* ScInAl2N4 in P-42m: GGA-PBEsol static εr 10.6
* In2CTe in R3m, +2% biaxial strain in the (0001) plane, other dimensions held: GGA-PBE average nearest-neighbor distance 2.414 angstrom, shortest center-to-vertex distance in the In coordination polyhedron 2.208 angstrom, maximum distance from In to its first-shell neighbors 2.388 angstrom
* RuCoPdSi6 in I4mm, +3.6% biaxial strain in the (110) plane, other dimensions held: GGA-PBE electronic density of states near the Fermi level (within about 0.2 eV) 0.439 states/eV per atom, elastic strain energy 35.23 meV per atom, ⟨σ∥⟩ (tension positive) 9.872 GPa
* Ga3PAs2 in P3m1: GGA-PBE cell volume per atom 22.8 Å³ per atom
* L12 Fe3Ge: MS2 theoretical Eg 0.00 eV
* alpha-MoSi2, -2% biaxial strain in the (110) plane: optB86b-vdW electronic density of states near the Fermi level (within about 0.2 eV) 0.080 states/eV per atom
* RuCoAl2 in P21, +3% biaxial strain in the (100) plane: LDA a-axis length 4.528 angstrom, lattice constant b 4.764 angstrom, cell length c 4.803 angstrom, density ρ 6.860 g/cm³, average nearest-neighbor distance 2.402 angstrom, shortest center-to-vertex distance in the Ru coordination polyhedron 2.434 angstrom
* Rh3Pd2Ni2 in R3m: GGA-PBE theoretical Eg 0.00 eV
* Li2AsPS6 in Cm, +3% biaxial strain in the (100) plane: r²SCAN maximum distance from As to its first-shell neighbors 2.264 angstrom, strain component in the direction normal to (100) -1.000 %
* InGa3Al2N6 in R3: GGA-PBEsol ΔEf -0.80 eV/atom
* Li2H2AsCl in Pmm2: GGA-PBE ΔEf -0.62 eV/atom
* LaNbO4 in Cmmm: GGA-PBE ΔEf -2.94 eV/atom
* Sn3C2Ge in I-4m2, +2% uniaxial strain along [110], other dimensions held: GGA-PBE (remark: doubtful) electronic density of states near the Fermi level (within about 0.2 eV) 0.089 states/eV per atom
* Sn4SSeTe2 in P2/m, -1.5% biaxial strain in the (001) plane: rev-vdW-DF2 elastic strain energy 2.594 meV per atom, ⟨σ∥⟩ (tension positive) -0.932 GPa
* Ag2GaBC2 in P-6m2: SevenNet-0 (machine-learned potential) (remark: without LO-TO splitting) highest-frequency Γ mode without LO–TO splitting 728 1/cm
* VTaO4 in Cmc21: BLYP largest local magnetic moment (spin contribution) 1.895 μB